At the r2SCAN molecular dynamics level, the recoil ejection of AlH from the surface of initially clean Al(111) with 10.9 H atoms added per nm² (outward-normal kick to the whole AlH group, 3 Al-Al and 3 Al-H bonds to the surface, Al 1.58 Å below the highest atom, 0.83 nm² cell, 0 K) (remark: not checked against measurements) shows an estimated kinetic energy of outward center-of-mass motion of escaped AlH4 for a recoil of 6.872 eV of 3.09 eV.